crystal & space group & case & theory & remark & result \\
\hline
In3Al2PSb4 & R3m, No. 160 & under biaxial strain of +2% in the (0001) plane & optB88-vdW & - & calculated energy band gap 0.0 eV \\
In2PbBr6 & R3, No. 146 & - & HSE06+D3 & - & ρ 4.353 g/cm³; mean NN distance 2.638 Å; unit-cell parameter a 7.224 Å; lattice constant c 23.20 Å; mean In-site bond distance (CN = 4) 2.611 Å \\
La3Pb2Ga & P-3m1, No. 164 & - & hybrid DFT (HSE06) & without LO-TO splitting & highest phonon wavenumber at q = 0 (without LO–TO splitting) 112 cm-1 \\
LaSbO4 & Cmmm, No. 65 & - & vdW-DF-cx & doubtful: it includes the strain energy of another functional's geometry & enthalpy of formation -2.1 eV atom⁻¹ \\
CuAsS & Pmn21 & - & DFT-PBEsol & without LO-TO splitting & highest phonon wavenumber at q = 0 (without LO–TO splitting) 347 cm-1 \\
Sr3CaN4H2 & P1, No. 1 & - & PET-OMat-S (machine-learned potential) & - & cell volume per atom 17 Å³ per atom \\
Rb2MgCdF6 & Fm-3m & +0.75% biaxial strain in the (001) plane & SevenNet-l3i5 (machine-learned potential) & - & energy relative to the unstrained structure 0.667 meV atom⁻¹; average in-plane stress (σ_xx + σ_yy)/2 (tensile > 0) 0.881 GPa \\
NiCu & Pm-3m, No. 221 & - & DFT (r2SCAN) & - & cell volume per atom 11 Å³ per atom \\
NaGaSbH & P3m1, No. 156 & - & r2SCAN+D3(BJ) & doubtful: it includes the strain energy of another functional's geometry & enthalpy of formation -0.3 eV atom⁻¹ \\
Mg3Cu2In & P4/mmm & on the lattice of Mg3Au2In & DFT (r2SCAN) & - & mean NN distance 2.859 Å; mean Cu-site bond distance (CN = 14) 3.024 Å \\
KSr2Ca3 & P4/mmm & - & DFT-PBEsol & - & ρ 1.924 g/cm³; mean NN distance 4.010 Å; unit-cell parameter a 4.011 Å; lattice constant c 17.95 Å; mean K-site bond distance (CN = 14) 4.438 Å \\
In2BP3 & I-4m2 & - & AM05 & doubtful: the gap is so narrow that the bands may be inverted & hole effective mass (harmonic mean over directions) 0.172 mₑ \\